Ge_Ta defect 1.2 Å beneath the Si-terminated (10$\bar{1}$2) surface of TaSi$_{2}$, Ge moves off-site on relaxation by rev-vdW-DF2 (remark: this method missed its lab check on pure metals) => substitutional energy of Ge at the Ta site (μ_Ge and μ_Ta from the pure solids) 1.91 eV, E$_{seg}$ (vs. equivalent site 4.2 Å deep, negative when this site is preferred) -2.37 eV
one tin atom replacing a host atom 1.9 Å beneath the (0001) face of ferromagnetic cobalt by r2SCAN+rVV10 on rescaled rev-vdW-DF2 geometries (remark: the same calculation in rev-vdW-DF2 missed its lab check on pure metals) => substitution energy (Sn taken from solid α-Sn, Co returned to ferromagnetic solid Co) 1.24 eV, E$_{seg}$ (vs. equivalent site 4.0 Å deep, negative when this site is preferred) 0.26 eV
I_Si defect 5.0 Å beneath the Ni/Si-terminated (010) surface of NiSi, axis convention b < a < c by rev-vdW-DF2 (remark: this method missed its lab check on pure metals) => I_Si defect formation energy with chemical potentials fixed by gas-phase HI minus ½ H$_{2}$ for I and the elemental solid for Si 3.38 eV
W_Mo defect 4.1 Å beneath the Si-terminated (110) surface of Mo$_{3}$Si by r2SCAN+rVV10 on rescaled rev-vdW-DF2 geometries (remark: the same calculation in rev-vdW-DF2 missed its lab check on pure metals) => substitutional energy of W at the Mo site (μ_W and μ_Mo from the pure solids) 0.37 eV
In-substituted tetragonal MoSi$_{2}$(112) (Si-terminated, one Si → In, site depth 0.5 Å) by r2SCAN+rVV10 on rescaled rev-vdW-DF2 geometries (remark: the same calculation in rev-vdW-DF2 missed its lab check on pure metals) => ΔE$_{sub}$ (In from InH$_{3}$(g) − 3/2 H$_{2}$(g), Si to Si(s)) -1.82 eV, E$_{seg}$ (vs. equivalent site 4.4 Å deep, negative when this site is preferred) -1.96 eV
I in place of one Pd atom 4.5 Å below the Pd(111) surface by rev-vdW-DF2 (remark: this method missed its lab check on pure metals) => I_Pd defect formation energy with chemical potentials fixed by gas-phase HI minus ½ H$_{2}$ for I and the elemental solid for Pd 0.22 eV
substitutional Ti at a site 3.0 Å below the Mo(100) surface by r2SCAN+rVV10 on rescaled rev-vdW-DF2 geometries (remark: the same calculation in rev-vdW-DF2 missed its lab check on pure metals) => substitutional energy of Ti at the Mo site (μ_Ti and μ_Mo from the pure solids) -0.90 eV, E$_{seg}$ (vs. equivalent site 4.6 Å deep, negative when this site is preferred) -0.35 eV
substitutional Ru at a site 3.7 Å below the Rh(100) surface by rev-vdW-DF2 (remark: this method missed its lab check on pure metals) => substitutional energy of Ru at the Rh site (μ_Ru and μ_Rh from the pure solids) 0.06 eV
one Ni dopant at a first-layer Pt lattice site of the Pt(111) slab by BEEF-vdW on rescaled rev-vdW-DF2 geometries (remark: the same calculation in rev-vdW-DF2 missed its lab check on pure metals) => energy change on replacing one Pt with Ni (solid Pt and ferromagnetic solid Ni reservoirs) 0.29 eV
single Ti_Ir defect on a site 2.2 Å under the stepped (211) surface of Ir by BEEF-vdW on rescaled rev-vdW-DF2 geometries (remark: the same calculation in rev-vdW-DF2 missed its lab check on pure metals) => substitutional energy of Ti at the Ir site (μ_Ti and μ_Ir from the pure solids) -2.93 eV, E$_{seg}$ (vs. equivalent site 4.6 Å deep, negative when this site is preferred) -0.50 eV
Ge_Ti defect 4.7 Å beneath the Si-terminated (111) surface of C54-TiSi$_{2}$, indexed with a < b < c by RPBE on rescaled rev-vdW-DF2 geometries (remark: the same calculation in rev-vdW-DF2 missed its lab check on pure metals; the clean surface is partly reconstructed) => substitutional energy of Ge at the Ti site (μ_Ge and μ_Ti from the pure solids) 4.20 eV
Sn in place of one Al atom 4.2 Å below the Al/Ni-terminated NiAl(110) surface by RPBE on rescaled rev-vdW-DF2 geometries (remark: the same calculation in rev-vdW-DF2 missed its lab check on pure metals) => energy to substitute tin for aluminum, with solid α-tin and solid aluminum as reservoirs 1.66 eV